ordered Hf$_{0.2}$Zr$_{0.8}$Ta$_{0.4}$Nb$_{0.6}$Al$_6$ (space group I4mm) was studied in r²SCAN+rVV10, where its DFT (r2SCAN+rVV10) work of adhesion to the aluminum (001) surface equals 3.85 J/m². LaSBr (space group Pnma) (partner: Al(001)) was studied in r²SCAN+rVV10, where its DFT (r2SCAN+rVV10) work of adhesion to the aluminum (001) surface equals 0.29 J/m², its wetting ratio W$_{ad}$/2γ with Al(001) (r²SCAN+rVV10) equals 0.12 and its interface energy with Al(001) (r2SCAN+rVV10) equals 1.52 J/m².